MgHf3N4 [No. 221] / WC / density of states within about 0.2 eV of the Fermi level 0.149 states/eV per atom
Y6C3Se2S [No. 12] / rev-vdW-DF2 (remark: doubtful: it includes the strain energy of another functional's geometry) / energy of mixing from Y2CS and Y2CSe in the R-3m structure 5.257 meV/atom